Calculated properties

Li2Ge2TaNbO10 (space group #11) by PBE0 (remark: doubtful: it includes the strain energy of another functional's geometry) => formation energy referenced to the Pnma phases of LiGeNbO5 and LiGeTaO5 1.301 meV per atom